First-principles data

crystal  space group  system  lab value  theory  remark  electron effective mass [electron masses]
tetragonal ordered Sc0.6Ga0.2Al0.2N  #107  biaxial ε_∥ = +1.5%, (001) plane  -  r2SCAN  -  0.30
Na4Br3Cl  Pm-3m  -1% biaxial strain in the (001) plane  -  r2SCAN  -  0.34
InLi7O4  C2/m  -  -  revPBE  -  0.67
tetragonal Cd3SiO5 (tricadmium silicate)  #129  biaxial ε_∥ = +1%, (001) plane  -  PBEsol  -  0.24
HfS2 (hafnium disulfide)  -  freestanding sheet, biaxial in-plane strain ε = +2.25%  -  PBEsol  -  0.45
monoclinic ordered GeS0.5Se0.5  #11  +4.5% shear, axes [100] and [010]  -  PBE  -  0.24
monoclinic MnCdS2  #8  +2.4% [100] uniaxial strain  -  PBE  -  0.24
open-framework silicon (Si24)  -  biaxial ε_∥ = -3%, (100) plane  unstrained Si (phase not stated): electron mass 0.19 m_e (lowest value of the anisotropic mass)  PBEsol  doubtful: the gap is so narrow that the bands may be inverted  0.31
tetragonal AlZnScC2  #115  -  -  PBE  doubtful  0.59
monoclinic ordered Cd0.25Zn0.75Se0.5Te0.5  #6  at 1 GPa  -  LDA  -  0.07
monoclinic ordered Sn0.5Ge0.5C  #8  biaxial ε_∥ = +1%, (001) plane  -  PBEsol  -  0.20
trigonal Zn5MgO6  #156  biaxial ε_∥ = +2%, (0001) plane  -  PBE+D3  doubtful: the differences between the cells may be largely numerical noise or rounding  0.20